Compound  Symmetry  Theory  V/N [A^3/atom]
LiPtSb  #62  r2SCAN  18.6
Sr3SnS4  R3m  r2SCAN  27.5
BaMgGeH  #129  r²SCAN+rVV10  23.3
CaPd₂As₂  #139  r²SCAN+rVV10  18.7
KGaSe₂  #140  r²SCAN+rVV10  25.6
Sc₂CI₂  #164  r²SCAN+rVV10  23.1
K₃BaMgSn  #129  r2SCAN  54.2
LaMoCrB₆  #44  r2SCAN  10.2